DFT results

Q: What does r2SCAN give for the magnesium zirconium oxide MgZr4O9 [C2/m]?
A: The formation energy is -3.57 eV/atom.

Task: estimate the r2SCAN result for the scandium hafnium nitride Sc3Hf2N5 [C2/m].
Answer: density 8.16 g/cm³, energy above competing phases -2 meV/atom, cohesive energy 7.02 eV/atom and states at Fermi level 0.20 per eV per atom

Task: estimate the r2SCAN result for Sr19O18(O2)2 [P4/mmm] (remark: the magnetic order is undecided).
Answer: magnetic moment 0.05 μB/atom

Task: estimate the RPBE result for the (001) surface of Zr2AgH3 [P4/nmm].
Answer: adsorption energy of whole N2 in RPBE -0.71 eV

Task: estimate the r²SCAN+rVV10 result for the barium carbide Ba2C3 [Pnnm].
Answer: formation energy -0.14 eV/atom

Q: What does r2SCAN give for Ti14Ge3N12 [P-6m2]?
A: The mean surface energy of the equilibrium shape is 1.64 J/m², the share of the equilibrium shape on its main form of face is 59 %, the flatness of the equilibrium shape is 1.82, the elongation of the equilibrium shape is 1, the sphericity of the equilibrium shape is 0.86 and the formation energy of a 5 nm particle is -1.527 eV per atom.

Task: estimate the r²SCAN+rVV10 result for InSeCl [P21/c].
Answer: bulk modulus 25 GPa

Task: estimate the r2SCAN result for the (100) surface of titanium vanadium nitride TiVN [I-4m2].
Answer: work function 3.34 eV

Q: What does optB86b-vdW give for ScIn4O5(OH)Cl4 [P21/m]?
A: The formation energy is -1.81 eV/atom.

Q: What does revTPSS give for Au2Nb4N3 [R-3m]?
A: The density is 11.57 g/cm³ and the states at Fermi level is 0.34 per eV per atom.

Task: estimate the HSE06 result for the scandium molybdenum nitride Sc2MoN4 [Pnma].
Answer: calculated band gap 2.89 eV

Task: estimate the r2SCAN result for Gd3Ga5O12 [Ia-3d].
Answer: bulk modulus 173 GPa
Experiment gives it a bulk modulus of 171 GPa (garnet).

Q: What does r²SCAN+U give for Fe16SnSi15O48 [P1]?
A: The volume is 10.9 Å³/atom.

Q: What does G0W0 with spin-orbit coupling give for BeGaAsTe [R3m]?
A: The calculated band gap is 1.80 eV.

Q: What does r²SCAN+rVV10 give for Cd4TeSeS2 [I-42m]?
A: The volume is 28.1 Å³/atom.

Q: What does r2SCAN give for MnTi3N4 [Pm-3m]?
A: The density is 5.60 g/cm³, the energy above competing phases is 5 meV/atom, the cohesive energy is 6.16 eV/atom and the states at Fermi level is 0.38 per eV per atom.

Q: What does r²SCAN+rVV10 give for MnNbO5 [P4/n]?
A: The volume is 12.4 Å³/atom.

Task: estimate the r2SCAN result for Sr2LaN2Cl [P-3m1].
Answer: volume 21.4 Å³/atom

Q: What does r²SCAN+rVV10 give for Rb17BaMg9OF35 [I4mm]?
A: The volume is 15.8 Å³/atom.

Q: What does r²SCAN+U give for Co2Ge3SbO12 [Cmm2]?
A: The magnetic moment is 0.00 μB/atom.

Q: What does r2SCAN give for LiP3H2 [Pna21]?
A: The calculated band gap is 2.26 eV.

Task: estimate the r2SCAN result for CsTiTa2W8Si22N44 [Pm].
Answer: density 5.14 g/cm³, cohesive energy 6.25 eV/atom and states at Fermi level 0.071 per eV per atom

Task: estimate the the study of a defect (r²SCAN, against HSE06's band edges) result for substitutional nickel on the copper site (NiCu) in LiCuMgSiS4 [I-4].
Answer: defect's formation energy in mid-gap, under the growth that favours it 0.94 eV

Task: estimate the PBEsol result for Na8Ag3Cd intermetallic [P422].
Answer: formation energy -0.01 eV/atom

Task: estimate the r²SCAN with independent particles and HSE06's gap, at long wavelengths result for Li2Ba2Mg2Al2GeSiN8 [P-4] (gap: HSE06, wavelength: 589, thickness: 500).
Answer: long-wave refractive index by independent particles 2.16 and long-wave birefringence by independent particles 0.033

Task: estimate the r²SCAN+U result for Mg3CdV2F12 [Cmm2] (remark: the magnetic order is undecided).
Answer: largest atomic moment 2.29 μB, magnetisation 0.32 T and lead of parallel spins over the best other order 0.0 meV per magnetic atom

Q: What does r2SCAN give for Li2TiTaAl4 intermetallic [P4/mmm]?
A: The bulk modulus is 84 GPa.

Task: estimate the HSE06 result for AlB31N32 [P-43m].
Answer: density 3.54 g/cm³ and energy above competing phases 85 meV/atom

Task: estimate the r2SCAN result for Pt5In3 intermetallic [Pbam].
Answer: formation energy -0.50 eV/atom

Q: What does r2SCAN give for ScNbFeAl3 [Cm]?
A: The mean energy of a set of vacancies is 1.85 eV.

Q: What does r2SCAN give for Ca4Ga7AlO16 [Pmn21]?
A: The density is 5.44 g/cm³, the energy above competing phases is 12 meV/atom and the cohesive energy is 5.31 eV/atom.

Task: estimate the r2SCAN result for the cerium titanium nitride CeTi7N8 [Fm-3m].
Answer: calculated band gap 0.00 eV